α-cristobalite SiO2(101) with a single-silanol density of 4.9 nm⁻², band of the antisymmetric Sn-N stretch of N bonded to two C and Sn (mixed with the skeletal bend at N bonded to two C and Sn; 2 modes per cell) at the reacting site after the step O-SiMe3* + Sn(NMe2)4 → O-Sn(NMe2)3* + SiMe3(NMe2) (earlier: SiMe3(NMe2) binds at O-H and loses NMe2 as HNMe2), A_cell = 1.6 nm² by r2SCAN+rVV10 (remark: not checked against measurements; the product may have lower forms) => out-of-plane IR intensity per cell 5.0 km/mol